We ran LC-ωPBE-D3(BJ)/SMD//B3LYP-D4 on the process HF + Ge(SiH3)3(OSiH3) → GeF(SiH3)2(OSiH3) + SiH4 in the aqueous phase (undissociated species, c = 1 mol/L, pure H2O as implicit solvent only) (remark: checked against only a few measurements; the continuum hydrates HF too weakly) and found that its Gibbs energy of reaction at 25 °C is -42.8 kJ/mol.